With r2SCAN+rVV10, we obtain for orthorhombic C2H10BGa in P2_12_12_1, no. 19 a distance to the next valence band of 0.00 eV.
Calculations on monoclinic BaFeF5 (barium iron fluoride) in P2_1/c, no. 14 with r2SCAN+U yield a bulk over shear modulus of 2.42, a longitudinal sound speed of 4.37 km/s, a transverse sound speed of 2.26 km/s, a mean sound speed of 2.53 km/s, a Debye temperature of 303 K and a minimum lattice thermal conductivity of 0.80 W/(m K).
With r2SCAN+rVV10, we obtain for triclinic KBr4 (potassium bromide) in P-1, no. 2 an electrons per atom (filled shells, K 3p) of 6.0, a band centre from the valence band top (filled shells, K 3p) of -12.42 eV, an electrons per atom (filled shells, Br 4p) of 5.2 and a band centre from the valence band top (filled shells, Br 4p) of -1.83 eV.
With r2SCAN, we obtain for orthorhombic HfAlGe (hafnium aluminum germanide) in Cmcm, no. 63 an elastic constant (C11) of 205 GPa, an elastic constant (C12) of 64.8 GPa, an elastic constant (C13) of 130 GPa, an elastic constant (C22) of 146 GPa, an elastic constant (C23) of 63.9 GPa and an elastic constant (C33) of 208 GPa.
Calculations on Y4SiPTe2 in P2/m with r2SCAN+rVV10 yield an elastic constant (C11) of 135 GPa, an elastic constant (C12) of 35.8 GPa, an elastic constant (C13) of 48.1 GPa, an elastic constant (C22) of 135 GPa, an elastic constant (C23) of 49.3 GPa and an elastic constant (C33) of 120 GPa.
Calculations on hexagonal Ca7Cu3 intermetallic in P6_3mc, no. 186 with r2SCAN yield a states at the Fermi level of 0.70 per eV per atom.
With HSE06, we obtain for orthorhombic YCu3Te3 (yttrium copper telluride) in Pnnm, no. 58 a calculated band gap of 0.97 eV. Experiment gives YCu3Te3 (trigonal, P-3) a band gap of 0.72 eV (thermal gap from conductivity).
With r2SCAN, we obtain for BaMg3Ag2 in P6/mmm a reflectance (450 nm) of 70 %, a reflectance (550 nm) of 74 %, a reflectance (633 nm) of 74 % and a reflectance (650 nm) of 74 %.
Calculations on K2FeC4O4 in Fddd with r2SCAN yield a nearest neighbours (C–O) of 1.18 Å, a nearest neighbours (Fe–C) of 1.73 Å and a nearest neighbours (K–O) of 2.71 Å.
With r2SCAN, we obtain for monoclinic As4 Ni2 Pd2 Ti1 Zr2 in Pm, no. 6 an energy of formation of -0.83 eV/atom.
With r2SCAN+rVV10, we obtain for monoclinic Ba1 Na1 S3 Sb1 in P2_1/c, no. 14 a shear modulus of 17.8 GPa, a Young's modulus of 45.4 GPa, a Poisson ratio of 0.28, a density of 3.88 g/cm³, a hydrostatic bulk modulus of 33.9 GPa and a universal anisotropy index of 0.30.
Calculations on tetragonal Na3AmF8 (sodium americium fluoride) in I4/mmm, no. 139 with r2SCAN yield an energy above hull of 0.0 meV/atom, a cohesive energy of 4.14 eV/atom, a density of 4.97 g/cm³ and a formation energy with spin-orbit coupling of -3.141 eV/atom.
With HSE06, we obtain for monoclinic LiZnH3 (lithium zinc hydride) in P2_1/m, no. 11 a calculated band gap of 4.54 eV.
With r2SCAN, we obtain for tetragonal Sr2IrCuN (strontium iridium copper nitride) in P4/mmm, no. 123 a states at the Fermi level of 0.38 per eV per atom.
Calculations on La3Ni2RhPt6 in R-3m with r2SCAN yield a field gradient Vzz (Ni) of 1.42 ×10²¹ V/m², a field gradient's asymmetry (Ni) of 0.00, a quadrupole coupling size (Ni) of 5.58 MHz, a highest NQR line (Ni) of 2.79 MHz, a field gradient Vzz (Rh) of -9.79 ×10²¹ V/m² and a field gradient's asymmetry (Rh) of 0.00.
Calculations on monoclinic TiSnO4 (titanium tin oxide) in Cm, no. 8 with r2SCAN yield a shear modulus of 99.2 GPa, a Young's modulus of 255 GPa, a Poisson ratio of 0.29, a density of 5.64 g/cm³, a hydrostatic bulk modulus of 191 GPa and a universal anisotropy index of 1.3.
With r2SCAN, we obtain for tetragonal TiVCu intermetallic in P4/nmm, no. 129 a volume of 14.0 Å³/atom.
Calculations on C10H16O2 in P21 with r2SCAN+rVV10 yield a mean electron mass of 10.00 m_e.
Calculations on monoclinic Au2SnTe (gold tin telluride) in P2_1/m, no. 11 with r2SCAN+rVV10 yield a unscreened plasma energy of free electrons of 4.74 eV, a least unscreened plasma energy over polarisations of 1.59 eV, a lowest plasmon of 13.14 eV, a plasmonic quality −ε1/ε2 at 633 nm of 0.11, a sunlight absorbed by an opaque piece of 38 % and a daylight through a 10 nm film of 21 %.
With r2SCAN+rVV10, we obtain for monoclinic Rb3TlS3 (rubidium thallium sulfide) in C2/m, no. 12 a distance to the next valence band of 0.00 eV.
Calculations on trigonal O6 Rb1 Sb1 Te1 in P312, no. 149 with r2SCAN yield an electron density of states mass of 0.55 m_e, an effective density of conduction states at 300 K of 1e+19 per cm³, a distance to the next conduction band of 2.69 eV, a hole mass of 9.0 m_e, a hole density of states mass of 14 m_e and an effective density of valence states at 300 K of 1.3e+21 per cm³.
With r2SCAN+rVV10, we obtain for monoclinic Ag1 Br2 Cs4 I1 in P2/m, no. 10 an electrons per atom (filled shells, Cs 5p) of 6.0, a band centre from the valence band top (filled shells, Cs 5p) of -8.72 eV, an electrons per atom (filled shells, Ag 4d) of 10, a band centre from the valence band top (filled shells, Ag 4d) of -2.79 eV, an electrons per atom (filled shells, I 5p) of 5.8 and a band centre from the valence band top (filled shells, I 5p) of -2.21 eV.
With r2SCAN+rVV10, we obtain for monoclinic Cl1 O3 Sb1 Ti1 in C2/m, no. 12 an energy of formation of -2.33 eV/atom.
Calculations on AuSc4TeSe2 in P2/m with r2SCAN yield an electrons per atom (filled shells, Au 5d) of 9.6, a band centre from the Fermi level (filled shells, Au 5d) of -5.21 eV, an electrons per atom (filled shells, Sc 3d) of 1.9, a band centre from the Fermi level (filled shells, Sc 3d) of -2.62 eV, an electrons per atom (filled shells, Te 5s) of 1.7 and a band centre from the Fermi level (filled shells, Te 5s) of -12.69 eV.